We ran MACE-MPA-0 (machine-learned potential) on Sn₂CSiO₈ (space group Cmmm) and found that its Voigt–Reuss–Hill shear modulus is 43.55 GPa and its aggregate Young's modulus Y (VRH) is 113.4 GPa.